Simulation summary

damiaoite (PtIn₂) was studied in r2SCAN+SOC, where its density of states within about 0.4 eV of the Fermi energy equals 0.410 states/eV per atom.
Within TM, a two-dimensional crystal of monoclinic HfZrS₃Te in No. 6 (1 layer) (remark: doubtful) is found to have an electron affinity of 4.92 eV.
Within Stillinger-Weber (force field), Hg4ZnSe2Te3 in R3m is found to have a G_Hill of 16.56 GPa, a Young's modulus (Voigt–Reuss–Hill average) of 44.55 GPa, a single-crystal elastic constant C11 of 69.63 GPa, a single-crystal elastic constant C12 of 36.57 GPa, a single-crystal elastic constant C13 of 35.24 GPa and a single-crystal elastic constant C33 of 79.01 GPa.
A neutral Hg vacancy (site 2 of 2) in Hg3Zn5Te8 in Cm (32-atom cell, from the pure elements) was studied in optPBE-vdW (remark: doubtful: it includes the strain energy of another functional's geometry), where its defect formation energy equals 0.75 eV.
Within DFT-LDA, a neutral arsenic-on-indium antisite defect (AsIn) (site 1 of 2) in trigonal InGa₂N₂As in No. 156 (48-atom cell) (remark: doubtful) is found to have a total spin magnetic moment of the cell of 0.001 μ_B.
Within r2SCAN+D4, copper substituting for zinc (CuZn) in cubic ZnO₂ (1 in 16) is found to have a substitution energy of 2.16 eV.
Within HSEsol, I substituting for S (site 3 of 5) in a sheet of Mo3S5Te (1 in 15) is found to have a theoretical widest gap in the density of states around EF of 0.788 eV, a total spin magnetic moment of the cell of 1 μ_B and a maximum local spin moment of 0.586 μ_B.
Within GGA-PBEsol, the neutral tin self-interstitial (Snᵢ) in monoclinic Sn₂GeSi in No. 6 (24-atom cell) is found to have a density of states within about 0.4 eV of the Fermi energy of 0.214 states/eV per atom.
Within DFT-LDA, the (100) surface of TiRh5 in Cmmm (5.7 Å film) is found to have a theoretical band gap of 0.00 eV.
A two-dimensional crystal of triclinic AgP₂F₁₂ in No. 2 (1 layer) was studied in r2SCAN+D3(BJ), where its ⟨dNN⟩ equals 1.651 Å, its vertical height h between the lowest and highest atoms equals 6.732 Å, its unit cell dimension a equals 4.961 Å and its unit cell dimension b equals 5.074 Å.
Copper substituting for nickel (CuNi) in tetragonal NiGa₅ in No. 140 (1 in 4) was studied in r²SCAN, where its unit cell dimension a equals 6.286 Å, its c-axis length equals 9.684 Å, its avg. dopant–NN distance (10 neighbors) equals 2.609 Å and its relative variation of the volume per atom equals 1.367 %.
Within GGA-PBEsol, niobium substituting for molybdenum (NbMo) (site 2 of 4) in tetragonal TiMo₇ in No. 123 (1 in 28) is found to have a substitution energy of -0.06 eV.
Within MS-PBEl, the neutral selenium self-interstitial (Seᵢ) in triclinic TiMo₃Se₅Te₃ in No. 1 (24-atom cell, from the pure elements) (remark: doubtful: it includes the strain energy of another functional's geometry) is found to have a defect formation energy of 2.09 eV.
monoclinic AuCu₂NiSn₂ in No. 12 was studied in SevenNet-l3i5 (machine-learned potential), where its K0 equals 105 GPa.
Within r2SCAN+D4, the (110) surface of LiCl in P42/mnm (11.6 Å film) is found to have an electron affinity of 1.44 eV.
Within WC, the (100) surface of Cu2InAlS4 in I-42m (13.5 Å film) is found to have an ionisation energy of 4.64 eV.
Calcium substituting for plutonium (CaPu) in hexagonal PuCl₃ in No. 176 (1 in 6) was studied in GGA-PBEsol (remark: doubtful), where its density of states within about 0.4 eV of the Fermi energy equals 1.395 states/eV per atom and its spin polarization P close to the Fermi level equals 100 %.
Within HSE, a neutral vacancy on the indium sublattice (VIn) in tetragonal Ba₃InSe₄Cl in No. 140 (36-atom cell, from the pure elements) (remark: doubtful: it includes the strain energy of another functional's geometry) is found to have a defect formation energy of 3.81 eV.
a (111)-oriented cubic RuIr₃ surface in No. 221 (6.6 Å film) was studied in GGA-PBEsol, where its density of states within about 0.2 eV of the Fermi energy equals 1.270 states/eV per atom.
Within HSE, Sc substituting for Gd in GdLa3O in Cmmm (1 in 6) is found to have a density of states within about 0.4 eV of the Fermi energy of 0.692 states/eV per atom, a spin polarization P close to the Fermi level of 0.36 %, a total spin magnetic moment of the cell of 7.133 μ_B and a maximum local spin moment of 7.854 μ_B.
Within r²SCAN, Ni substituting for Co (site 3 of 3) in Mn2Fe9Co5 in P4/mmm (1 in 10) (remark: doubtful: it includes the strain energy of another functional's geometry) is found to have a substitution energy of 0.30 eV.
a (100)-oriented tetragonal Y₅NiSe₄ surface in No. 87 (8.9 Å film) was studied in PBEsol+DMFT, where its theoretical band gap equals 0.00 eV.
monoclinic Cd₂Si₂SbPAs₂ in No. 5 was studied in GGA-PBEsol, where its longitudinal sound velocity vl (polycrystalline) equals 4.648 km s⁻¹, its shear sound speed (polycrystalline) equals 2.502 km s⁻¹ and its elastic Debye temperature θD equals 286.8 K.
trigonal TiCo₂P₂ in No. 164 was studied in PET-OMat-S (machine-learned potential) (remark: without LO-TO splitting), where its highest Γ-point phonon frequency equals 414 1/cm.
a (010)-oriented monoclinic Sr₂UCu₂S₅ surface in No. 12 (3.9 Å film) was studied in HSE (remark: doubtful: it includes the strain energy of another functional's geometry), where its surface formation energy equals 0.58 J/m2.
a (100)-oriented orthorhombic YWN₃ surface in No. 40 (3.7 Å film) was studied in DFT-LDA (remark: doubtful: it includes the strain energy of another functional's geometry), where its surface formation energy equals 1.44 J/m2.
a (101)-oriented tetragonal NbSiSb surface in No. 129 (13.3 Å film) was studied in HISS, where its E_vac − EF equals 4.85 eV.
Within r²SCAN, a (112̄0)-oriented rhombohedral CaAg₂Ga surface in No. 166 (11.3 Å film) is found to have a density of states within about 0.2 eV of the Fermi energy of 0.561 states/eV per atom.
Within r²SCAN, NbCo4Ag in F-43m (remark: doubtful) is found to have a formation energy from the elements of 0.05 eV atom⁻¹.
The (100) surface of Ag5Al3 in C2/m (9.2 Å film) was studied in TM, where its E_vac − EF equals 4.29 eV.
hexagonal Mg₄Pd₂GaAl in No. 187 was studied in PET-OMAD-S (machine-learned potential), where its lowest optical-branch frequency at the BZ center (negative for an imaginary mode) equals 80.10 1/cm.
a (110)-oriented cubic ZrAg₂In surface in No. 225 (9.5 Å film) was studied in HISS, where its E_vac − EF equals 4.56 eV.